Formula; Symmetry; System; Theory; Remark; Result
ScPtIn; #189; after r2SCAN structural relaxation; PBEsol + Boltzmann transport with a constant mean free path; "the same calculation in r2SCAN missed its lab check; so anisotropic that a polycrystal's value can lie far from the mean"; "apparent carrier concentration from the magnitude of the mean Hall coefficient at 295 K 1.36 ×10²² cm⁻³; Hall mobility per nm of mean free path at 295 K 3.05 cm²/(V s)"
Hf₀.₅Zr₀.₅O₂ (Pca2₁) doped with Ce at 6.25% of the cation sublattice; -; ε_xx = ε_yy = -1% referred to the polar phase's (001) plane, this phase's own lowest-energy orientation, one SQS realization, Hf₁₅Zr₁₅Ce₂O₆₄; r²SCAN+rVV10; -; "cell volume normalized per cation site 33.54 Å^3; σ_∥ (mean in-plane stress, tensile positive) -4.7 GPa"
coherent Os film on TiN(111) whose next N plane is entirely O; -; -; r²SCAN+rVV10; -; ε_∥ vs. own hcp (0001) (+ tensile, − compressive) 9.4 %
amorphous InGaZnO4 (cooled at 270 K/ps); -; "Ga atom (bonded to 4 O; 3.58 Å from the defect) at an O vacancy (charge +2; the missing O was bonded to 1 In, 1 Ga and 1 Zn; nearest metals In at 2.6 Å, Zn at 2.7 Å, Zn at 2.8 Å, Ga at 2.9 Å and In at 3.1 Å)"; DFT (r2SCAN); "not checked against measurements; a learned potential made the glass; includes a lasting rearrangement of the glass; without the cell's charged background, about 0.2 eV higher per unit of positive charge; with the core hole its sign may differ"; "initial-state ΔBE(Ga 1s) vs. the Ga mean in the defect-free film 0.17 eV; initial-state chemical shift of the Ga 1s XPS binding energy from the same atom's defect-free value 0.08 eV"